DFT results

| Crystal | Space group | Case | Functional | Result |
|---|---|---|---|---|
| TaY2LaO7 | Cmcm | holes | r2SCAN + spin-orbit coupling | Seebeck coefficient at 900 K (doping 1e+18 per cm³) 746 μV/K; Seebeck coefficient at 900 K (doping 1e+19 per cm³) 548 μV/K; Seebeck coefficient at 900 K (doping 1e+20 per cm³) 352 μV/K; Seebeck coefficient at 900 K (doping 1e+21 per cm³) 170 μV/K |
| MnMg2F6 | P-31m | calculated at 600 K | r2SCAN+U | frequency below which heat is carried (50%) 90 cm-1; frequency below which heat is carried (90%) 257 cm-1 |